Calculated properties

RPBE predicts that a single Co adatom on one layer of pseudomorphic Ni on Ru(0001) (remark: not checked against measurements; it's partly embedded in the top layer; the added element's arrangement is assumed) has a hopping diffusion barrier in the easiest direction of 0.151 eV and a barrier for exchange with a surface atom of 0.489 eV. LAK on r2SCAN geometries gives a Ga atom (bonded to 4 O; 3.70 Å from the defect) at an O vacancy holding one H (charge +1; as H on metal; the missing O was bonded to 2 In, 1 Ga and 1 Zn; nearest metals Ga at 1.7 Å, In at 2.1 Å, In at 2.6 Å, Zn at 2.6 Å and Ga at 3.7 Å) in amorphous indium gallium zinc oxide with an atomic ratio of In:Ga:Zn = 1:3:2 (remark: such values missed their lab check; a learned potential made the glass) a quadrupole coupling C_Q of ⁷¹Ga of -18.9 MHz. optB88-vdW//r2SCAN+rVV10 predicts that the reaction Mo(NtBu)2(NMe2)2 → Mo(NtBu)(NMe2)2* + NtBu* (Mo(NtBu)2(NMe2)2 = bis(tert-butylimido)bis(dimethylamido)molybdenum) on clean C54-TiSi2(001) (1.57 nm² supercell) (remark: not checked against measurements; other bonds change too; the slab has a lower form) has a reaction energy (from the separated reactants to the adsorbed products, with the surface annealed) of -4.40 eV. ωB97M-V//r2SCAN+rVV10 with a CCSD(T) cluster correction predicts that the etch step (*Si)2(*SiH)SiF + HF(g) + HF(g) → (*Si)(*SiH)SiF2 + *SiH + HF(g) (HF breaking the Si-Si back bond, with a second HF as the proton's relay) on dimer-reconstructed Si(100)-(2×1) surface with each dimer atom capped by one H (1.18 nm² surface cell) (remark: r2SCAN+rVV10 missed its lab check on barriers) has an activation barrier (from the adsorbed state) of 1.65 eV, a transition-state energy (relative to the separated reactants) of 0.95 eV and a reverse barrier (from an intermediate) of 2.02 eV.